First-principles data

* VSbO$_{5}$ (#15), tin-for-antimony substitution, substitution level 1/4: DFT (PBEsol) total spin moment per cell 1 μ_B, maximum local spin moment 0.215 μ_B
* Mg$_{3}$CdSn$_{2}$O$_{6}$ (#6), copper-for-tin substitution (4-fold site), substitution level 1/4: DFT (PBEsol) total spin moment per cell 1 μ_B, maximum local spin moment 0.516 μ_B